LiMgZnMn3O8 [R3m] (under biaxial strain of -2.25% in the (0001) plane) was studied in SevenNet-l3i5 (machine-learned potential), where its E_strain equals 8.611 meV per atom and its direction-averaged in-plane stress σip (positive for tension) equals -5.788 GPa.
Within SevenNet-0 (machine-learned potential), VMoGe4 [P21/m] ([100] axis strained uniaxially by -1%) is found to have an E_strain of 0.377 meV per atom and a uniaxial stress (tension positive) of -0.776 GPa.
FeCo2Pd [P4mm] (under biaxial strain of +2.4% in the (110) plane) was studied in EAM (force field), where its E_strain equals 7.295 meV per atom and its direction-averaged in-plane stress σip (positive for tension) equals 3.660 GPa.
Within MACE-MPA-0 (machine-learned potential), Mg2Cd [Cmcm] (+2.4% strain along the [010] axis, no transverse cell relaxation) is found to have an E_strain of 2.236 meV per atom and a uniaxial stress (tension positive) of 1.304 GPa.
A two-dimensional structure of Hf3TiSe8 (uniaxial strain of +0.5% in the sheet plane, transverse to the shortest primitive vector) was studied in GGA-PBE, where its E_strain equals 0.206 meV per atom and its in-plane uniaxial stress (+ tensile, − compressive) equals 0.338 N/m.
Within GGA-PBEsol, In2GaAlP4 [Cm] (under biaxial strain of -3% in the (001) plane) is found to have an E_strain of 17.12 meV per atom and a direction-averaged in-plane stress σip (positive for tension) of -4.122 GPa.
Within GGA-PBEsol, Cs3AgO [P63/mmc] (-3% biaxial strain in (10-10), no Poisson relaxation) is found to have an E_strain of 5.983 meV per atom and a direction-averaged in-plane stress σip (positive for tension) of -0.815 GPa.
Within SevenNet-l3i5 (machine-learned potential), Cu2InGaSe4 [I-42m] (+0.75% uniaxial strain along [001]) is found to have an E_strain of 0.148 meV per atom and a uniaxial stress (tension positive) of 0.273 GPa.
Within SCAN, double perovskite Ba2ScNbO6 [Fm-3m] (under biaxial strain of +1.6% in the (001) plane) is found to have an E_strain of 6.587 meV per atom and a direction-averaged in-plane stress σip (positive for tension) of 5.002 GPa.
quartz (SiO2) [P3221] (under biaxial strain of -1% in the (0001) plane) was studied in BKS (force field), where its E_strain equals 0.755 meV per atom and its direction-averaged in-plane stress σip (positive for tension) equals -0.969 GPa.
Within LDA, BaSrF4 [P4/nmm] (+1% biaxial strain in (001), no Poisson relaxation) is found to have an E_strain of 2.018 meV per atom and a direction-averaged in-plane stress σip (positive for tension) of 1.887 GPa.
MgSnO2 [Imma] (+1% uniaxial strain along [010]) was studied in SevenNet-l3i5+D3(BJ) (machine-learned potential), where its E_strain equals 0.912 meV per atom and its uniaxial stress (tension positive) equals 1.761 GPa.
Within SevenNet-0 (machine-learned potential), HfTi3NbN5 [R3m] (-1% biaxial strain in the (0001) plane) is found to have an E_strain of 1.801 meV per atom and a direction-averaged in-plane stress σip (positive for tension) of -2.789 GPa.
Within GGA-PBEsol, YScSi2O7 [C2] (+2% strain along the [100] axis, no transverse cell relaxation) is found to have an E_strain of 4.120 meV per atom and a uniaxial stress (tension positive) of 5.788 GPa.
Within GGA-PBEsol, Mg3Zn3Al4N8 [C2] ([010] axis strained uniaxially by +1.5%) is found to have an E_strain of 1.383 meV per atom and a uniaxial stress (tension positive) of 2.651 GPa.
Within r²SCAN, elpasolite Cs2LiYCl6 ([110] axis strained uniaxially by -1%) is found to have an E_strain of 0.304 meV per atom and a uniaxial stress (tension positive) of -0.345 GPa.
Within GGA-PBE, HgZnTe2 [P-4m2] (under biaxial strain of -3% in the (110) plane) is found to have an E_strain of 8.801 meV per atom and a direction-averaged in-plane stress σip (positive for tension) of -1.478 GPa.
Within GFN1-xTB (tight binding), rock-salt InAs [Fm-3m] (+1.6% biaxial strain in the (111) plane, other dimensions held) is found to have an E_strain of 5.608 meV per atom and a direction-averaged in-plane stress σip (positive for tension) of 2.813 GPa.
Within GGA-PBEsol, ZrNb5N6 [R32] (under biaxial strain of +3% in the (10-10) plane) is found to have an E_strain of 37.19 meV per atom and a direction-averaged in-plane stress σip (positive for tension) of 17.98 GPa.
Within Stillinger-Weber (force field), ZnS [P3m1] (under biaxial strain of +1.2% in the (0001) plane) is found to have an E_strain of 1.642 meV per atom and a direction-averaged in-plane stress σip (positive for tension) of 1.099 GPa.
ZrTiO4 [P21212] (-1% biaxial strain in the (010) plane) was studied in rigid-ion Morse (force field), where its E_strain equals 3.125 meV per atom and its direction-averaged in-plane stress σip (positive for tension) equals -4.406 GPa.
AlB5P6 [Cm] (+1.6% strain along the [100] axis, no transverse cell relaxation) was studied in PET-OMat-S (machine-learned potential), where its E_strain equals 2.871 meV per atom and its uniaxial stress (tension positive) equals 4.365 GPa.
PtCoNi2Si4 [Pm] (+1.6% strain along the [010] axis, no transverse cell relaxation) was studied in GFN1-xTB (tight binding) (remark: doubtful: it relaxed to a cell whose proportions differ from the given one's by over 8%), where its E_strain equals 1.762 meV per atom and its uniaxial stress (tension positive) equals 2.293 GPa.
Within AM05, O3-LiCoO2 (under biaxial strain of -1.5% in the (11-20) plane) is found to have an E_strain of 4.074 meV per atom and a direction-averaged in-plane stress σip (positive for tension) of -5.090 GPa.